First-principles data

At the HSE06 level, tetragonal Al4BP5 (space group I-4m2) shows an electron effective mass of 0.38 m_0.

According to GLLB-SC, orthorhombic Al4ZrGeS10 (space group Amm2) (remark: doubtful) has an electron effective mass of 1.07 m_0.

According to r2SCAN+D3(BJ), monoclinic C5H10N2Te2 (space group C2/c) (remark: doubtful) has an electron effective mass of 2.96 m_0.

According to PBEsol+D3(BJ), BaCuPS4 (space group I-4) has an electron effective mass of 1.30 m_0.

According to HSE06+D3, CdBi2S4 (space group R-3m) (+1.5% uniaxial strain along [1-100]) has an electron effective mass of 0.24 m_0.

At the r2SCAN+D3(BJ) level, triclinic Sb2S7 (space group P-1) shows an electron effective mass of 0.80 m_0.

According to PBEsol, triclinic MgCdHg2Se4 (space group P-1) (+2.4% biaxial strain in the (010) plane, other dimensions held) has an electron effective mass of 0.38 m_0.

At the r2SCAN+rVV10 level, monoclinic C4H4Cl2HgN2O (space group P21/c) (at 3 GPa) shows an electron effective mass of 1.67 m_0.

At the PBEsol level, Mg2YSbO6 (space group R3) (on the lattice of Mg2YBiO6) shows an electron effective mass of 0.40 m_0.

At the rev-vdW-DF2 level, triclinic C6H16Al2Cl4N2 (space group P-1) (at 1.5 GPa) shows an electron effective mass of 0.93 m_0.

According to HSE06, CaZrIrAl (space group F-43m) (remark: doubtful) has an electron effective mass of 0.32 m_0.

According to r²SCAN, cubic Sr3PbO4 (space group Pm-3m) has an electron effective mass of 0.35 m_0.